DFT results

We ran Meep, on r2SCAN on B₂CLaNi₂ (#139) and found that its wire-grid extinction ratio (ER) at λ = 248 nm is 24.0 dB and its wire grid polarizer transmission (248 nm) is 45 %.
We ran an index that was given by hand on O1-LiS₂Ti (gap: HSE06, wavelength: 248, period: 100, width: 30, height: 150) (remark: with an index that was given by hand) and found that its wire-grid extinction ratio (ER) at λ = 248 nm is 56.6 dB, its wire grid polarizer transmission (248 nm) is 41 %, its film refractive index at 248 nm is 2.79 and its extinction coefficient κ of the film at a wavelength of 248 nm is 1.65.
We ran Meep, on r2SCAN on CaSe₄Y₃ (#221) and found that its wire-grid extinction ratio (ER) at λ = 248 nm is 32.4 dB and its wire grid polarizer transmission (248 nm) is 44 %.
We ran Meep, on r2SCAN+U with the gap of HSE06 on MgNiPdO4 (P2/m) and found that its wire-grid extinction ratio (ER) at λ = 248 nm is 40.2 dB and its wire grid polarizer transmission (248 nm) is 39 %.
When PdSeSi (#29) is calculated with Meep, on r2SCAN with the gap of HSE06, the wire-grid extinction ratio (ER) at λ = 248 nm is 23.6 dB and the wire grid polarizer transmission (248 nm) is 45 %.
We ran Meep, on r2SCAN+U with the gap of HSE06 on AlCo₄Cu₅O₁₀ (#166) and found that its wire-grid extinction ratio (ER) at λ = 248 nm is 57.5 dB and its wire grid polarizer transmission (248 nm) is 40 %.
When BaPbHfTiS6 (P21/m) is calculated with Meep, on r2SCAN with the gap of HSE06, the wire-grid extinction ratio (ER) at λ = 248 nm is 48.8 dB and the wire grid polarizer transmission (248 nm) is 40 %.
We ran Meep, on r2SCAN+U with the gap of HSE06 on VMoO5F (P-1) and found that its wire-grid extinction ratio (ER) at λ = 248 nm is 45.3 dB and its wire grid polarizer transmission (248 nm) is 42 %.